Simulation summary

At the r²SCAN level, the interface between crystalline Hf3Nb and a-ZrO2, with 2 interfacial O atoms per nm² (remark: a learned potential made the glass; this method failed its lab check) shows an effective metal work function of 3.579 eV.

According to r²SCAN, the interface between crystalline MoTaC2 and a-HfSiO4, with 4.5 interfacial O atoms per nm² (remark: a learned potential made the glass; this method failed its lab check) has an effective metal work function of 4.411 eV.